DFT results

We ran DFT (r2SCAN) on ordered Mo$_{0.25}$W$_{0.75}$O$_{2}$ (space group Pm-3m) (remark: doubtful) and found that its hole mass (harmonic mean over directions) is 0.878 m_e.
When MgCu$_{2}$SiS$_{2}$Te$_{2}$ (space group C2) is calculated with DFT (r2SCAN) (remark: doubtful), the hole mass (harmonic mean over directions) is 0.534 m_e.
When Sr$_{2}$Li$_{2}$AsPO$_{8}$ (space group Amm2) is calculated with DFT (r2SCAN), the hole mass (harmonic mean over directions) is 2.708 m_e.
We ran LAK on Sc$_{2}$PbSnO$_{6}$ (space group R3) and found that its hole mass (harmonic mean over directions) is 2.849 m_e.
When ordered Al$_{1.5}$Ga$_{0.5}$S$_{2}$Te (space group Cm) is calculated with MS1, the hole mass (harmonic mean over directions) is 1.845 m_e and the energy of mixing from Ga2S2Te and Al2S2Te in the I41md structure is -0.915 meV/atom.
We ran DFT (r2SCAN) on MnHfF$_{6}$ (space group P-1) (remark: doubtful) and found that its hole mass (harmonic mean over directions) is 1.907 m_e.
We ran DFT (r2SCAN) on ordered Mg$_{0.2}$Zn$_{0.8}$O (space group I4/m) (remark: doubtful) and found that its hole mass (harmonic mean over directions) is 0.972 m_e.
When Na$_{3}$TaSe$_{2}$Po$_{2}$ (space group Fmm2) is calculated with DFT-PBEsol, the hole mass (harmonic mean over directions) is 0.363 m_e, the shear modulus (Hill average) is 7.01 GPa, the Young's modulus (Hill average) is 18.74 GPa, the Poisson's ratio (Hill average) is 0.336 and the longitudinal speed of sound in a polycrystal is 2.213 km/s.
We ran DFT-PBEsol on CdZn3S2Se2 (space group Amm2) and found that its hole mass (harmonic mean over directions) is 0.289 m_e, its shear modulus (Hill average) is 25.98 GPa, its Young's modulus (Hill average) is 68.96 GPa, its Poisson's ratio (Hill average) is 0.327 and its longitudinal speed of sound in a polycrystal is 4.501 km/s.
We ran vdW-DF-cx on SrLa$_{2}$F$_{8}$ (space group C2/m) (remark: doubtful) and found that its hole mass (harmonic mean over directions) is 1.944 m_e.
We ran AM05 on NaHSe (space group P21/m) and found that its hole mass (harmonic mean over directions) is 0.600 m_e, its shear modulus (Hill average) is 7.60 GPa, its Young's modulus (Hill average) is 19.92 GPa, its Poisson's ratio (Hill average) is 0.311 and its longitudinal speed of sound in a polycrystal is 3.089 km/s.
We ran MS-B86bl on ordered Al$_{0.5}$Ga$_{0.5}$VO$_{4}$ (space group C2/m) and found that its hole mass (harmonic mean over directions) is 1.932 m_e.
When CaMg$_{3}$H$_{4}$N$_{4}$ (space group P2) is calculated with DFT-PBEsol (remark: doubtful), the hole mass (harmonic mean over directions) is 1.784 m_e.
We ran SOGGA on ordered BeSiAs$_{0.5}$P$_{1.5}$ (space group C2) and found that its hole mass (harmonic mean over directions) is 0.273 m_e.
We ran LMBJ on ordered Rb$_{0.5}$K$_{0.5}$NaSe$_{0.5}$S$_{0.5}$ (space group Imm2) (remark: doubtful) and found that its hole mass (harmonic mean over directions) is 2.030 m_e.
When ordered Ga$_{0.75}$Al$_{0.25}$As$_{0.5}$Sb$_{0.5}$ (space group Cmm2) is calculated with DFT (r2SCAN), the hole mass (harmonic mean over directions) is 0.116 m_e.
When Ag$_{2}$HgGeTe$_{2}$S$_{2}$ (space group C2) is calculated with hybrid DFT (HSE06), the hole mass (harmonic mean over directions) is 0.257 m_e and the energy of mixing from Ag2HgGeS4 and Ag2HgGeTe4 in the I-42m structure is 15.21 meV/atom.
We ran DFT (r2SCAN) on ordered Sn$_{0.1}$Si$_{0.9}$ (space group Imm2) and found that its hole mass (harmonic mean over directions) is 0.269 m_e, its shear modulus (Hill average) is 62.63 GPa, its Young's modulus (Hill average) is 152.3 GPa, its Poisson's ratio (Hill average) is 0.216 and its Vickers hardness (empirical estimate) is 9.456 GPa.
We ran WC on Li2BaTe2 (space group P-3m1) and found that its hole mass (harmonic mean over directions) is 0.320 m_e.
When NaRuF6 (space group R-3) is calculated with r²SCAN+SOC (remark: doubtful), the hole mass (harmonic mean over directions) is 5.478 m_e.
When In$_{2}$Al$_{3}$GaP$_{4}$Sb$_{2}$ (space group Cm) is calculated with hybrid DFT (HSE06), the hole mass (harmonic mean over directions) is 0.216 m_e and the energy of mixing from InGa2P2Sb and InAl2P2Sb in the Cm structure is 1.086 meV/atom.
When ordered MgAl$_{1.5}$In$_{0.5}$Se$_{4}$ (space group R-3m) is calculated with DFT-PBEsol (remark: doubtful), the hole mass (harmonic mean over directions) is 1.087 m_e.
We ran DFT (r2SCAN) on Lu$_{2}$S$_{2}$Te (space group Immm) and found that its hole mass (harmonic mean over directions) is 0.332 m_e.
We ran DFT (r2SCAN) on ordered FrCs$_{0.5}$K$_{1.5}$Cl$_{3}$ (space group C2/m) (remark: doubtful) and found that its hole mass (harmonic mean over directions) is 1.752 m_e.
We ran PBEsol+U on Tl$_{2}$SnZn$_{2}$Te$_{4}$ (space group C2/m) (remark: doubtful: the gap is so narrow that the bands may be inverted) and found that its hole mass (harmonic mean over directions) is 0.286 m_e.
We ran PBEsol+SOC on MgSiPAs (space group Cc) and found that its hole mass (harmonic mean over directions) is 0.280 m_e.
We ran DFT (r2SCAN) on PbCaF$_{4}$ (space group I4$_{1}$/amd) and found that its hole mass (harmonic mean over directions) is 2.946 m_e.
We ran r²SCAN+rVV10 on CaPbCdO$_{2}$ICl (space group Cm) and found that its hole mass (harmonic mean over directions) is 1.200 m_e.
We ran DFT (LDA) on Li$_{9}$BiSb$_{2}$ (space group Immm) and found that its hole mass (harmonic mean over directions) is 0.251 m_e, its shear modulus (Hill average) is 28.21 GPa, its Young's modulus (Hill average) is 67.01 GPa, its highest zone-centre vibration of the computed cell is 409.1 cm⁻¹, its energy of mixing from Li3Sb and Li3Bi in the Fm-3m structure is 1.203 meV/atom and its Poisson's ratio (Hill average) is 0.188.
When Sn6Si5Ge (space group Cm) is calculated with r²SCAN+D3(BJ), the hole mass (harmonic mean over directions) is 0.099 m_e and the energy of mixing from SnGe and SnSi in the Imm2 structure is 6.033 meV/atom.
When Ga$_{2}$BiSbO$_{8}$ (space group Cmmm) is calculated with r²SCAN+D4, the hole mass (harmonic mean over directions) is 1.388 m_e.
When Ca$_{3}$MoO$_{6}$ (space group C2/m) is calculated with DFT (r2SCAN) (remark: doubtful), the hole mass (harmonic mean over directions) is 4.715 m_e.